First-principles data

amorphous SiO2 with 4.1 OH per nm², reaction O-H* + O-SiMe2(NMe2)* → (O)2SiMe2* + HNMe2 (later ligand exchange; following O-H* + SiMe2(NMe2)2 → O-SiMe2(NMe2)* + HNMe2; the grafted Si is bonded to one O of the surface), 1.45 nm² cell by RPBE//r²SCAN+rVV10 (remark: r2SCAN+rVV10 missed its lab check on barriers; a lower path may exist; one patch of a glass that a learned potential made) → E_act 0.87 eV, reverse activation barrier measured from the adsorbed final state 1.14 eV
bare Si(100), with buckled dimers (p(2×2)), reaction Si3H8 → SiH(SiH3)2* + H*, 1.18 nm² cell by rev-vdW-DF2//r²SCAN+rVV10 (remark: r2SCAN+rVV10 missed its lab check on barriers; a lower path may exist; an unconfirmed saddle; the saddle may be that of another motion) → energy barrier with respect to the adsorbed state 0.12 eV, transition-state energy referenced to the reactants at infinite separation -0.66 eV
uncovered β-Si3N4(0001), reaction Hf(NMe2)3* → Hf(NMe2)2* + NMe2* (further dissociation; following Hf(NMe2)4 → Hf(NMe2)3* + NMe2*; the grafted Hf is bonded to one N of the surface), 1.50 nm² cell by r²SCAN+rVV10 (remark: not checked against measurements; a lower path may exist; other bonds change too) → barrier height with respect to the start of the path 3.95 eV, E_a,rev 2.48 eV, E_a,overall (largest energy increase from any state to a later one) 3.95 eV
H-covered Si(110) surface, apart from the reacting sites, reaction GeH4(g) → GeH3* + H* (dissociative adsorption; GeH3 goes to the Si atom and H to the Ge atom) at two bonded surface atoms (bare Si and bare Ge), 1.25 nm² cell by HSE06-D3(BJ)//r²SCAN+rVV10 with a CCSD(T) cluster correction (remark: r2SCAN+rVV10 missed its lab check on barriers; a lower path may exist; one fragment hasn't reached its own site) → activation energy with respect to the adsorbed reactant 0.66 eV, apparent barrier referenced to separated reactants 0.33 eV, E_a,overall (largest energy increase from any state to a later one) 0.66 eV
bare molybdenum(110), reaction BuPO3H2 → C4H10O3P* + H* (by C-H scission; BuPO3H2 = butylphosphonic acid), 1.12 nm² cell by RPBE//r²SCAN+rVV10 (remark: r2SCAN+rVV10 missed its lab check on barriers) → energy barrier with respect to the adsorbed state 1.10 eV, transition-state energy referenced to the reactants at infinite separation 0.78 eV
aminated monoclinic HfO2(001), with 3.8 bridging NH2 and 3.8 bridging OH per nm², etch step *Hf + *NH2 + HF(g) + NH3(g) → *Hf-F + NH3(g) + NH3(g) (HF turning NH2 into NH3, with NH3 as the proton's relay), 1.06 nm² cell by r²SCAN+rVV10 (remark: not checked against measurements; a lower path may exist; the surface is metastable, as it has a lower form) → reaction barrier with respect to the adsorbed reactant 0.08 eV, energy of the TS referenced to the separated reactants -1.39 eV, reverse reaction barrier with the products still adsorbed 0.61 eV